Calculated properties

Compound & Space group & Case & Functional & Remark & Specific surface energy [J/m²] \\
\hline
Mg$_4$PtCu & I422, no. 97 & (100) surface, 9.6 Å thick film & HSE12s & doubtful: it includes the strain energy of another functional's geometry & 1.15 \\
Sc$_2$AgGa$_2$ & P4/mbm, no. 127 & (100) surface, 6.7 Å thick film & vdW-DF3-opt2 & doubtful: it includes the strain energy of another functional's geometry & 1.64 \\
GaGe$_2$Bi & I$\bar{4}$2d, no. 122 & (110) surface, 10.6 Å thick film & r2SCAN+SOC & - & 0.67 \\
ScZrPtPd & F-43m & (110) surface, 7.0 Å film & DFT (PBEsol) & - & 1.39 \\
CrB-type NbB & - & (100) surface, 4.9 Å thick film & DFT (PBEsol) & - & 4.11 \\
Hf$_2$MoRu & P4/mmm, no. 123 & (110) surface, 11.4 Å thick film & DFT-LDA & doubtful: it includes the strain energy of another functional's geometry & 2.66 \\
La5Ga2 & Ibam & (100) surface, 7.9 Å film & MACE-MPA-0 (machine-learned potential) & - & 0.72 \\
Zr3PtNi2Zn3 & P-62m & (10-10) surface, 18.0 Å film & HISS & doubtful: it includes the strain energy of another functional's geometry & 2.23 \\
MgIr2O6 & P42/mnm & (001) surface, 4.6 Å film & DFT-LDA & doubtful: it includes the strain energy of another functional's geometry & 3.55 \\
La2PdAgGe2 & P-6m2 & (11-20) surface, 11.0 Å film & DFT (PBEsol) & - & 1.28 \\
Zr$_2$Zn$_3$ & Fdd2, no. 43 & (100) surface, 4.6 Å thick film & PET-OMat-S (machine-learned potential) & - & 1.37 \\
KAuCl2(100) surface & C2/m, monoclinic & d_slab = 12.2 Å & DFT-LDA & doubtful: it includes the strain energy of another functional's geometry & 0.11 \\
TaSi$_2$C$_3$ & Cmc2$_1$, no. 36 & (010) surface, 8.5 Å thick film & DFT (PBEsol) & - & 2.31 \\
MgSO4 & I41/amd & (110) surface, 4.7 Å film & r2SCAN+rVV10 & - & 0.68 \\
CrPd$_2$Au$_6$ & C2/m, no. 12 & (001) surface, 12.1 Å thick film & MACE-MPA-0 (machine-learned potential) & not the ground state & 1.00 \\
CaRu$_2$C$_2$ & I4/mmm, no. 139 & (100) surface, 3.8 Å thick film & PET-OMat-S (machine-learned potential) & - & 1.33 \\